According to AM05, MgGa₂Se₄ (space group Fd3̄m, #227) has a formation energy from the elements of -0.64 eV atom⁻¹.
At the r²SCAN level, Y₂Ag (space group I4/mcm, #140) shows a formation energy from the elements of -0.16 eV atom⁻¹.
According to r²SCAN, HfTi₃N₄ (space group I4/mmm, #139) has a formation energy from the elements of -1.91 eV atom⁻¹.
At the optB88-vdW level, BaSrGeTe₅ (space group P1, #1) (remark: doubtful: it includes the strain energy of another functional's geometry) shows a formation energy from the elements of -0.84 eV atom⁻¹.
According to PET-MAD-S 1.6 (machine-learned potential), CdAs₂ (space group I4₁22, #98) has a formation energy from the elements of -0.14 eV atom⁻¹. In the lab, it shows a formation enthalpy of -18 kJ/mol.
At the r²SCAN level, Ga2Al2As3Sb (space group C2) shows a formation energy from the elements of -0.45 eV atom⁻¹.
According to TM, LaAlIn₂O₆ (space group R3̄, #148) has a formation energy from the elements of -2.44 eV atom⁻¹.
At the BLYP+SOC level, MgAgInTe₃ (space group Cm, #8) (remark: doubtful: it includes the strain energy of another functional's geometry) shows a formation energy from the elements of -0.55 eV atom⁻¹.
At the r²SCAN level, ScLaRu2Sn2 (space group P4mm) shows a formation energy from the elements of -0.58 eV atom⁻¹.
According to vdW-DF3-opt1, Ti₂S₂SeTe (space group P3m1, #156) has a formation energy from the elements of -1.23 eV atom⁻¹.
According to MACE-MPA-0 (machine-learned potential), SnSi₄O₉ (space group C2, #5) has a formation energy from the elements of -2.63 eV atom⁻¹.
At the r²SCAN level, MgCu₂Al₃ (space group P4/mmm, #123) shows a formation energy from the elements of -0.12 eV atom⁻¹.
At the GGA-PBEsol level, Ba4Hg2BiAsSb2 (space group Pm) shows a formation energy from the elements of -0.82 eV atom⁻¹.
At the MS-PBEl level, Zr2NbN (space group P63/mmc) shows a formation energy from the elements of -0.73 eV atom⁻¹.
According to HSE, Ca₃Mg₃Ag₅Au (space group Cm, #8) has a formation energy from the elements of -0.30 eV atom⁻¹.
At the optB88-vdW level, ZrMo₂O₈ (space group P3̄m1, #164) (remark: doubtful: it relaxed to a cell whose proportions differ from the given one's by over 8%) shows a formation energy from the elements of -2.62 eV atom⁻¹.